At the HISS level, Si_C in 4H-SiC in P6_3mc (quasi-cubic C site, spin moment 1 μB in charge state +1 and 0 μB in charge state 0) (remark: such values missed their lab check) shows a vertical emission energy for radiative electron capture at charge state +1 of 2.78 eV, a vertical optical transition energy for electron ionization at q = 0 of 3.62 eV, a vertical photoluminescence energy for hole capture at charge 0 of 0.06 eV and a vertical absorption energy for exciting a valence band electron to the defect at charge +1 of 0.91 eV.
At the DFT-HSE06 level, Cd_Si in zinc-blende SiGe (ordered alloy, total magnetic moment 1 μB for q = -1 and 0 μB for q = -2) (remark: such energies were too low in their lab check) shows a vertical emission energy for radiative electron capture at charge state -1 of 0.39 eV, a vertical optical transition energy for electron ionization at q = -2 of 0.63 eV, a vertical photoluminescence energy for hole capture at charge -2 of 0.46 eV and a vertical absorption energy for exciting a valence band electron to the defect at charge -1 of 0.70 eV.
At the DFT-r2SCAN level, Cr on Ga's site in zinc-blende GaAs in F-43m (net spin 3 μB at charge 0 and 4 μB at charge -1) (remark: such energies were too low in their lab check) shows a vertical emission energy for radiative electron capture at charge state 0 of 0.17 eV, a vertical optical transition energy for electron ionization at q = -1 of 0.40 eV, a vertical photoluminescence energy for hole capture at charge -1 of 0.56 eV and a vertical absorption energy for exciting a valence band electron to the defect at charge 0 of 0.79 eV.
At the DFT-r2SCAN level, C_O in monoclinic HfO2 (O site type: 3 × Hf at mean 2.08 Å, spin polarization 1 μB at q = +1 and 0 μB at q = 0, metastable minimum used for q = 0) (remark: it has rearranged away from the named sites; one charge is never the lowest (negative U); such energies were too low in their lab check) shows a vertical emission energy for radiative electron capture at charge state +1 of 0.67 eV and a vertical optical transition energy for electron ionization at q = 0 of 3.33 eV.
According to DFT-HSE06, Al on Si's site next to a vacancy of Si in diamond cubic Si in Fd-3m (net spin 0 μB at charge +1 and 1 μB at charge 0) (remark: such energies were too low in their lab check) has a vertical emission energy for radiative electron capture at charge state +1 of 0.79 eV, a vertical optical transition energy for electron ionization at q = 0 of 1.01 eV, a vertical photoluminescence energy for hole capture at charge 0 of 0.13 eV and a vertical absorption energy for exciting a valence band electron to the defect at charge +1 of 0.35 eV.
At the DFT-HSE06 level, W_i in wurtzite GaN (M_tot = 2 μ_B at q = +2, M_tot = 1 μ_B at q = +1, metastable state at q = +2) (remark: such energies were too low in their lab check) shows a vertical emission energy for radiative electron capture at charge state +2 of 0.24 eV, a vertical optical transition energy for electron ionization at q = +1 of 2.20 eV, a vertical photoluminescence energy for hole capture at charge +1 of 1.01 eV and a vertical absorption energy for exciting a valence band electron to the defect at charge +2 of 2.98 eV.
According to DFT-r2SCAN, Te_O in baddeleyite (ZrO2) (O site type: 4 × Zr at mean 2.21 Å, spin polarization 1 μB at q = +5 and 0 μB at q = +4, metastable minimum used for q = +5) (remark: it has rearranged away from the named sites; one charge is never the lowest (negative U); an unsure charge correction; such energies were too low in their lab check) has a vertical emission energy for radiative electron capture at charge state +5 of 2.95 eV.
According to DFT-HSE06, P_O in low quartz (SiO2) (M_tot = 1 μ_B at q = +4, M_tot = 0 μ_B at q = +3, metastable state at q = +4) (remark: it has rearranged away from the named sites; one charge is never the lowest (negative U); an unsure charge correction; such energies were too low in their lab check) has a vertical emission energy for radiative electron capture at charge state +4 of 4.39 eV and a vertical absorption energy for exciting a valence band electron to the defect at charge +4 of 3.43 eV.
At the DFT-HSE06 level, Ni on Ga's site in beta-Ga2O3 in C2/m (on the Ga site with 6 O neighbours at a mean 2.00 Å, net spin 1 μB at charge 0 and 2 μB at charge -1) (remark: a lower electronic state was found; such energies were too low in their lab check) shows a vertical emission energy for radiative electron capture at charge state 0 of 1.24 eV and a vertical optical transition energy for electron ionization at q = -1 of 3.54 eV.
According to HISS, Zn on Si's site in Si2N2O in Cmc21 (net spin 1 μB at charge -1 and 0 μB at charge -2) (remark: such values missed their lab check) has a vertical emission energy for radiative electron capture at charge state -1 of 3.85 eV, a vertical optical transition energy for electron ionization at q = -2 of 6.05 eV, a vertical photoluminescence energy for hole capture at charge -2 of 1.38 eV and a vertical absorption energy for exciting a valence band electron to the defect at charge -1 of 3.58 eV.
At the HISS level, Au_i in beta-Si3N4 in P6_3/m (M_tot = 0 μ_B at q = +1, M_tot = 1 μ_B at q = 0) (remark: such values missed their lab check) shows a vertical emission energy for radiative electron capture at charge state +1 of 1.64 eV, a vertical optical transition energy for electron ionization at q = 0 of 3.65 eV, a vertical photoluminescence energy for hole capture at charge 0 of 2.97 eV and a vertical absorption energy for exciting a valence band electron to the defect at charge +1 of 4.99 eV.
According to DFT-HSE06, V_Al in alpha-Al2O3 (M_tot = 2 μ_B at q = +1, M_tot = 3 μ_B at q = 0, metastable state at q = +1) (remark: may be a broken-symmetry spin state; the spin is unsure; such energies were too low in their lab check) has a vertical emission energy for radiative electron capture at charge state +1 of 6.10 eV and a vertical absorption energy for exciting a valence band electron to the defect at charge +1 of 2.02 eV.
According to DFT-r2SCAN, the (V_Ga–H_i) defect complex in InGaZnO4 in P2/m (ordered-cation model, N↑ − N↓ equivalent to 0 μB at q = 0 and 1 μB at q = -1, q = 0 not in its lowest-energy configuration but a metastable one) (remark: one charge is never the lowest (negative U); a lower electronic state was found; such energies were too low in their lab check) has a vertical emission energy for radiative electron capture at charge state 0 of 1.37 eV and a vertical absorption energy for exciting a valence band electron to the defect at charge 0 of 0.42 eV.
According to DD-r²SCAN, V_In in c-In2O3 (6-fold O-coordinated In site, mean distance 2.19 Å, total magnetic moment 2 μB for q = +1 and 1 μB for q = 0) (remark: the same atoms are lower as another defect; such values missed their lab check) has a vertical emission energy for radiative electron capture at charge state +1 of 0.93 eV and a vertical optical transition energy for electron ionization at q = 0 of 3.17 eV.
At the DFT-r2SCAN level, Pt on Hf's site in HfZrO4 in Pc (net spin 1 μB at charge -1 and 0 μB at charge -2, in a metastable form at charge -2) (remark: the host also self-traps holes; such energies were too low in their lab check) shows a vertical photoluminescence energy for hole capture at charge -2 of 1.08 eV and a vertical absorption energy for exciting a valence band electron to the defect at charge -1 of 3.74 eV.